Computed values

We ran transition-state theory on HSE06-D3(BJ)//r2SCAN+rVV10 on the reaction C4H9S* + H* → BuSH at a full inhibitor layer of butanethiol (bound by BuSH + NH2* → C4H9S* + NH3; 3.8 per nm²) on aminated m-HfO2(001) slab carrying bridge-bonded NH2 (3.8 nm⁻²) and bridge-bonded OH (3.8 nm⁻²) (lateral cell area: 1.06 nm²) (remark: r2SCAN+rVV10 missed its lab check on layers' densities and losses; the slab has a lower form) and found that its Arrhenius activation energy for desorption of the gaseous product at 250 °C is 1.23 eV and its log10(k_des/s⁻¹) of the gaseous product at 250 °C is 6.1.

When the reaction Ru(tmm)(CO)3 → Ru(tmm)(CO)2* + CO (Ru(tmm)(CO)3 = tricarbonyl(trimethylenemethane)ruthenium) on β-Si3N4(0001) with Si-H and NH surface densities of 6.0 and 6.0 nm⁻² (at a gas pressure of 10 Pa, in a 1.50 nm² simulation cell) is calculated with transition-state theory on HSE06-D3(BJ)//r2SCAN+rVV10 (remark: r2SCAN+rVV10 missed its lab check on sticking probabilities; from a constrained structure, not a true saddle; with estimated vibrations), the Arrhenius parameter Ea for the rate constant from the adsorbed state at 250 °C is 1.49 eV, the decadic logarithm of the rate coefficient in s⁻¹ for reaction out of the adsorbed state at 250 °C is -3.0 and the lg of the reactive collision probability at the surface at 250 °C is -14.9.

We ran ωB97M-V//r2SCAN+rVV10 on the reaction N-H* + Ru(PhEt)(Et-chd) → N-Ru(Et-chd)(PhEt·H)* (Ru(PhEt)(Et-chd) = (1-ethyl-1,4-cyclohexadiene)(ethylbenzene)ruthenium) on amorphous Si2N2O with 1.7 NH2, 3.4 OH and 3.4 NH per nm² (1.18 nm² cell) (remark: r2SCAN+rVV10 missed its lab check on barriers; a lower path may exist; crowded by its periodic images; its edge-sharing tetrahedra may be unusually reactive; one patch of a glass that a learned potential made; the slab has a lower form) and found that its ETS − EIS, with the adsorbed state as initial state (IS) is 2.46 eV and its ΔETS (vs. separated reactants) is 1.34 eV.

When tricarbonyl(trimethylenemethane)ruthenium adsorbed on H-passivated Si(110) with a single H bonded to every outermost Si atom (lateral cell area: 1.25 nm²) is calculated with r2SCAN+rVV10, the adsorption-induced change in cell dipole moment, positive with the positive end outward is 0.08 e Å, the zero-point vibrational energy correction to E_ads is 0.01 eV and the harmonic-limit adsorption entropy at 250 °C, 1 bar is -168 J/(mol K).